r2SCAN+rVV10 with HSE06 band edges run on CaZn2P2(0001) (P-3m1)/CdS(10-10) (P63mc) heterojunction finished: VBO (CaZn2P2 − CdS) = 1.06 eV, CBO (CaZn2P2 − CdS) = 0.361 eV